{"formula": "orthorhombic YLaO3", "sg": "Pnma", "xc": "r2SCAN meta-GGA", "volume [Å^3/atom]": 15.3}